Simulation summary

Within r2SCAN+U, BaGdCo₂O₅ [P4/mmm, No. 123] is found to have a shear modulus of 67.2 GPa, a Young's modulus of 174 GPa, a Poisson ratio of 0.29, a density of 7.11 g/cm³, a hydrostatic bulk modulus of 136 GPa and a universal anisotropy index of 0.83. Sc₄RuCu₂Ga [R-3m, No. 166] was studied in r2SCAN meta-GGA, where its shear modulus equals 50.1 GPa, its Young's modulus equals 130 GPa, its Poisson ratio equals 0.29, its density equals 5.75 g/cm³, its hydrostatic bulk modulus equals 105 GPa and its universal anisotropy index equals 0.27. MgV₂Ru₃ [P4/mmm, No. 123] was studied in r2SCAN meta-GGA, where its shear modulus equals 111 GPa, its Young's modulus equals 280 GPa, its Poisson ratio equals 0.26, its density equals 8.55 g/cm³, its hydrostatic bulk modulus equals 193 GPa and its universal anisotropy index equals 0.09. Within r2SCAN meta-GGA, Sr₂Zn₆Si₃ [P-62m, No. 189] is found to have a shear modulus of 49.3 GPa, a Young's modulus of 119 GPa, a Poisson ratio of 0.21, a density of 5.13 g/cm³, a hydrostatic bulk modulus of 67.8 GPa and a universal anisotropy index of 0.12. Sc2Pd9Cu [P4/mmm] was studied in r2SCAN meta-GGA, where its shear modulus equals 52.7 GPa, its Young's modulus equals 143 GPa, its Poisson ratio equals 0.35, its density equals 10.1 g/cm³, its hydrostatic bulk modulus equals 164 GPa and its universal anisotropy index equals 1.6. Within r2SCAN meta-GGA, Zr₈CO₃ [C2/m, No. 12] is found to have a shear modulus of 88.7 GPa, a Young's modulus of 225 GPa, a Poisson ratio of 0.27, a density of 6.67 g/cm³, a hydrostatic bulk modulus of 161 GPa and a universal anisotropy index of 0.88. Within r2SCAN meta-GGA, Ba2Ti6O11N2 [Cm] is found to have a shear modulus of 73.3 GPa, a Young's modulus of 188 GPa, a Poisson ratio of 0.28, a density of 4.73 g/cm³, a hydrostatic bulk modulus of 139 GPa and a universal anisotropy index of 0.58. Within r2SCAN meta-GGA, La₃Fe₇Ga₂ [R-3m, No. 166] is found to have a shear modulus of 39.1 GPa, a Young's modulus of 101 GPa, a Poisson ratio of 0.30, a density of 7.50 g/cm³, a hydrostatic bulk modulus of 82.8 GPa and a universal anisotropy index of 0.55.